According to r2SCAN+rVV10, NbMnTe [F-43m] has an elastic shear modulus of 84 GPa and a Young's modulus of elasticity of 218 GPa.

According to r2SCAN+rVV10, HgAuAg [Ama2] has an elastic shear modulus of 19 GPa and a Young's modulus of elasticity of 53 GPa.

According to r2SCAN+U, WMoO4 [Cmmm] has an elastic shear modulus of 92 GPa and a Young's modulus of elasticity of 245 GPa.

According to DFT-r2SCAN, Al5Zn [P63/mmc] has an elastic shear modulus of 44 GPa and a Young's modulus of elasticity of 115 GPa.

At the r2SCAN+U level, CoLiSiO4 [C2] shows an elastic shear modulus of 26 GPa and a Young's modulus of elasticity of 70 GPa.

According to DFT-PBEsol, HfZrAlSi [Amm2] has an elastic shear modulus of 78 GPa and a Young's modulus of elasticity of 196 GPa.

At the r2SCAN+rVV10 level, Sn3MgGe4Te8 [R3m] shows an elastic shear modulus of 21 GPa and a Young's modulus of elasticity of 53 GPa.

According to DFT-r2SCAN, Pt2OS [P-4m2] has an elastic shear modulus of 43 GPa and a Young's modulus of elasticity of 119 GPa.

According to DFT-r2SCAN, carborundum [P-3m1] has an elastic shear modulus of 185 GPa and a Young's modulus of elasticity of 432 GPa. Measurements on SiC (4H, P63mc) find a Young's modulus of 480 GPa (single crystal, 298 K, p-type layer, doubly-clamped beams, resonant beam frequency). Measurements on SiC (hexagonal (α), P63mc) find a shear modulus of 168.3 GPa (293 K).

According to DFT-r2SCAN, BeHfB [P-6m2] has an elastic shear modulus of 176 GPa and a Young's modulus of elasticity of 403 GPa.

According to r2SCAN+U, rhodium orthovanadate [Cmcm] has an elastic shear modulus of 56 GPa and a Young's modulus of elasticity of 142 GPa.

At the r2SCAN+rVV10 level, Tl2TaRb5As4 [Pnma] shows an elastic shear modulus of 9 GPa and a Young's modulus of elasticity of 22 GPa.

At the r2SCAN+U level, Ga2ScCu3O6 [P63/mcm] shows an elastic shear modulus of 55 GPa and a Young's modulus of elasticity of 148 GPa.

At the DFT-PBEsol level, MoRe4Si3 [I4/mcm] shows an elastic shear modulus of 107 GPa and a Young's modulus of elasticity of 288 GPa.

According to r2SCAN+U, InNi2YO7 [Imma] has an elastic shear modulus of 116 GPa and a Young's modulus of elasticity of 294 GPa.

According to r2SCAN+rVV10, HgCu2GeTe3S [Cm] has an elastic shear modulus of 23 GPa and a Young's modulus of elasticity of 61 GPa.